Calculated properties

[r2SCAN+rVV10] (Mg, Nb) co-doped monoclinic Hf0.5Zr0.5O2 (P21/c) with 6.25% Mg and 12.5% Nb on the cation sites, fully relaxed, single Hf13Zr13Nb4Mg2O64 SQS (remark: not checked against measurements): theoretical band gap (counting any defect levels) = 3.50 eV
[ωB97M-V/SMD//B3LYP-D4] the aqueous cleavage of the W-O bond of WO2(OH)-OWO2OH (a cluster model of WO3) by H3PO4, no further explicit waters, etchant at 1 mol/L, a path on which the metal first binds the new group (remark: this method missed its lab check; the change with temperature is unreliable; rough, as its top isn't a saddle; the metal has fewer neighbors than in many solids, so may react far more easily than its film; the metal may hold too few waters; ωB97M-V's barriers on metals are below measured ones; forms with a further bridge, which can be much lower, were left out): Gibbs energy barrier at 80 °C (largest rise from the reactants or any minimum reached first) = 31.9 kJ/mol, log10 of the Eyring rate per bond in s⁻¹ (80 °C, 1 mol/L of etchant) = 8.2, Gibbs energy barrier at 160 °C (largest rise from the reactants or any minimum reached first) = 39.8 kJ/mol, log10 of the Eyring rate per bond in s⁻¹ (160 °C, 1 mol/L of etchant) = 8.2
[B2GP-PLYP-D3(BJ)//ωB97X-D3(BJ)] gaseous Co(iPr-amd)2⁺, triplet, cation of: bis(N,N'-diisopropylacetamidinato)cobalt: electronic energy of the quintet relative to the triplet = 0.39 eV
[r2SCAN+rVV10] AlN(10-10), with one NH2 on each top Al and one H on each top N, band of the rock of CH3 bonded to C (mixed with the rock of CH3 bonded to N; the higher in wavenumber of 2 such; 2 modes per cell) at the reacting site after the step N-H* + Hf(NEtMe)4 → N-Hf(NEtMe)3* + HNEtMe, 0.9 nm² cell (remark: noisy force constants; the product may have lower forms): share of the named motion in the band = 45 %
[LAK with a full core hole on r2SCAN geometries] a-InGaZnO4 (cooling rate 270 K/ps), O atom (neighbours Ga at 1.87 Å (which has 4 O), Zn at 1.99 Å (5 O), Zn at 2.03 Å (4 O), In at 2.29 Å (5 O)), defect-free, quenched sample 8, rearranged to a lower-energy structure, broadened by 1 eV, energy axis aligned to the experimental ZnO peak (remark: such values missed their lab check; a learned potential made the glass): onset of the O K-edge absorption (where the cross-section reaches 0.25 Mb) = 532.10 eV, centroid of the O K-edge absorption (over 528 to 548 eV) = 538.35 eV, peak energy of the O K-edge absorption (1st of 3 peaks) = 533.3 eV, peak energy of the O K-edge absorption (2nd of 3 peaks) = 537.7 eV, peak energy of the O K-edge absorption (3rd of 3 peaks) = 544.2 eV
[PBEsol on r2SCAN geometries] ZrSi2 (zirconium disilicide) (space group Cmcm), Au diffusing by the vacancy mechanism, on Si's site, paired with a Si vacancy, axes c < a < b, rich limits from the pure elements or spontaneous vacancy formation, competing phases ignored (remark: the same calculation in r2SCAN missed its lab check; diffusion in real samples may be far faster): activation energy of diffusion with equilibrium vacancies (Zr-rich) = 1.66 eV, activation energy of diffusion with equilibrium vacancies (Si-rich) = 2.80 eV
[ωB97X-D3(BJ)] gas-phase ligand exchange between NbH3F2 and BH3 to form NbH4F and BH2F: reaction entropy at 298 K and 1 bar = 24.8 J/(mol K), zero-point contribution to the reaction enthalpy = -2.8 kJ/mol
[RPBE//rev-vdW-DF2] reaction Rh(MeCp)(chd)* + O* → Rh(MeCp)* + cyclo[CH(O)CHCH2CH2CHCH]* on Rh(211) precovered with 7.9 O per nm², 1.78 nm² cell, chd: 1,3-cyclohexadiene (remark: the layer rearranges into a higher form than its reference, and a lower one may exist; the barrier may be too low, as DFT didn't follow the whole path; an earlier saddle may be higher; it binds differently on the clean surface; the clean surface's cell may differ in width): energy of the transition state less that on the clean surface, both relative to the gas = 2.54 eV
[r2SCAN+rVV10] α-cristobalite SiO2(101) surface with 4.9 single silanol groups per nm², loss peak (mostly the O-H stretch of weakly hydrogen-bonded OH bonded to Si; the higher in wavenumber of 2 such) in the infrared difference spectrum (after less before, reacting groups only, field normal to the surface, 20 cm-1 line width) of the step O-H* + SiH3(NiPr2) → O-SiH3* + HNiPr2, lateral cell size 1.6 nm² (remark: such values missed their lab check in r2SCAN+rVV10; the product may have lower forms): harmonic wavenumber = 3773 cm-1
[HSE06 (partly with r2SCAN force constants) + T-matrix and Boltzmann transport] 4H-silicon carbide (space group P63mc), Fe_Si, 4H, Si(h) site, charge state +2, 2 unpaired electrons, free-carrier scattering neglected, defect concentration 1×10²⁰ cm⁻³, directionally averaged (remark: the same calculation in r2SCAN missed its lab check on dopants that give free carriers; leaves out scattering by the defect's spin or reorientation; from a small supercell, whose images affect the defect strongly): lattice thermal conductivity at 300 K (with only the defect's mass change) = 304 W/(m K)
[r2SCAN+rVV10] clean TiN(100), reaction SiHCl3 → SiHCl2* + Cl* (dissociative adsorption), 1.16 nm² slab cell: zero-point correction to the activation barrier (from the adsorbed state) = -0.02 eV, zero-point correction to the transition-state energy (relative to the separated reactants) = 0.02 eV, zero-point correction to the adsorption energy before reaction = 0.03 eV, zero-point correction to the reaction energy (from the separated reactants to the product) = 0.02 eV
[ωB97M-V with measured sublimation enthalpies and rev-vdW-DF2's formation energy of the solid] reaction Sc(N(CH3)2)3(g) + 1/3 Si3H8(g) → ScSi(s) + 3 CH3NCH2(g) + 17/6 H2(g) (remark: this method missed its lab check): reaction enthalpy at 298 K = 1.96 eV
[DFT (LDA)] rutile-phase TiO2 containing 2 Sc in place of Ti and 1 vacant O site per 8 formula units, most stable configuration found, (101)-oriented film pseudomorphic on MoO2, P1 symmetry (remark: not checked against measurements; the film keeps a shear from its dopants' order): strain imposed on the film's plane through the basal lattice constant (positive if tensile) = 4.75 %, strain imposed on the film's plane through lattice constant c (positive if tensile) = -8.77 %
[hybrid DFT (HSE06)] monoclinic hafnium oxide, H_i-S_O complex, O site surrounded by 3 Hf atoms averaging 2.08 Å away, m_tot(q = +2) = 1 μB, m_tot(q = +1) = 0 μB (remark: it has rearranged away from the named sites; one charge is never the lowest (negative U); the host also self-traps holes; such energies were too low in their lab check): vertical emission energy if radiative (hole capture at charge +1) = 0.27 eV, vertical photoionization energy (hole release from charge +2) = 2.81 eV
[DFT (r2SCAN)] amorphous Ga-Zn-O with Ga:Zn = 1:2, O atom (bonded to 1 Ga and 3 Zn; 3.49 Å from the defect) at an O vacancy (charge +2; the missing O was bonded to 2 Ga and 1 Zn; nearest metals Zn at 2.8 Å, Ga at 2.9 Å, Ga at 3.0 Å, Zn at 3.0 Å and Ga at 3.3 Å) (remark: not checked against measurements; a learned potential made the glass; includes a lasting rearrangement of the glass; without the cell's charged background, about 0.2 eV higher per unit of positive charge; with the core hole its sign may differ): initial-state O 1s binding-energy shift (relative to its element's mean in the defect-free film) = 0.23 eV, initial-state O 1s binding-energy shift (relative to the same atom without the defect) = 0.26 eV
[G0W0@ωB97X-D3(BJ)//ωB97X-D3(BJ)] gaseous [MgBr2]2, name: magnesium dibromide dimer: binding energy of occupied level 1 (counted from the highest, with levels of like energy grouped) = 10.6 eV
[rev-vdW-DF2] the reaction ZrCl4* + H* → ZrCl3* + HCl* on Al-terminated D023-ZrAl3(110) (remark: this method puts whole depositions too far uphill): reaction energy (each species adsorbed separately) = 2.32 eV
[RPBE ΔSCF on r2SCAN+rVV10 geometries] adsorbate-free Al(111), C atom (in CO; bonded to O, and to 3 Al of the surface) of the adsorbed product of the step Co(C5H5)(CO)* → Co(C5H5)* + CO* (earlier: CoCp(CO)2 dissociates at its bond to CO), θ = 0.91 nm⁻² (remark: its lab check passed, but had no case like this; the product may have lower forms): core-level C 1s binding energy (from the Fermi level, calibrated to one measured line) = 284.47 eV
[optB88-vdW//rev-vdW-DF2] reaction Ru(C6H6)(chd)* + O* → Ru(chd)* + cyclo[CH(O)CHCHCHCHCH]* on Ru(10-11), chd: 1,3-cyclohexadiene (remark: the same calculation in rev-vdW-DF2 missed its lab check; only an estimate, as no saddle converged): activation barrier from the separately adsorbed reactants = 1.09 eV
[PBE0-D3(BJ)/SMD//B3LYP-D4] the aqueous cleavage of the Si-N bond of Si(OSi(OH)3)(OH)2-NHSiH3 (a cluster model of nitride with silica on it) by two HF, 3 further explicit waters, etchant at 1 mol/L, its parts already together, associative path (remark: this method missed its lab check): Gibbs energy of the reactant complex relative to the separated reactants (25 °C) = 14.5 kJ/mol, Gibbs energy of the first transition state relative to the separated reactants (Si-F forms and H transfer, 25 °C) = 32.7 kJ/mol, Gibbs energy of the intermediate relative to the separated reactants (adduct, 25 °C) = -12.3 kJ/mol, Gibbs energy of the second transition state relative to the separated reactants (Si-N breaks, 25 °C) = -4.7 kJ/mol, Gibbs energy of the product complex relative to the separated reactants (25 °C) = -55.4 kJ/mol
[DFT (r2SCAN)] Ti2AlC (space group P63/mmc), Mg on Ti's site: Bader charge of Mg = 1.62 e, magnetic moment of Mg = 0 μB, relaxation volume = 3.5 Å³, shortest Mg-C distance = 2.24 Å, shortest Mg-Al distance = 2.89 Å
[ωB97M-V/SMD//B3LYP-D4] aqueous-phase scission of the silicon–oxygen bond in Si(OH)F2-OSiH3 (a molecular model for SiO2) by the F⁻ ion, associative pathway, 4 additional explicit waters, etchant concentration 1 mol/L (remark: this method missed its lab check; the vibrations don't confirm a saddle): electronic energy of the first transition state relative to the separated reactants (Si-F forms) = -54.3 kJ/mol
[RPBE//r2SCAN+rVV10] HfF4(100), ligand transfer F* + SiI4 → I* + SiFI3, which hands I to a top Hf atom (originally bonded to 6 F), 1.52 nm² cell (remark: not checked against measurements; the product has a lower form): reaction energy (from the separated reactants to the separated products) = 0.56 eV, desorption energy of the gaseous product = -0.30 eV
[PBE0-D3(BJ) on r2SCAN+rVV10 geometries] amorphous Zn2SiO4 network, reaction Zn-O + HCl → Zn-Cl + H-O of one molecule with one Zn-O bond, site: one bond selected for low TS energy, length: 3.36 Å, attacked Zn neighbours: 3 O, leaving O neighbours: 1 Si + 2 Zn, angles to the bond at O: 64°, 113°, 139° (remark: a learned potential made the glass): theoretical gap of the cell at Γ (before the molecule comes) = 4.80 eV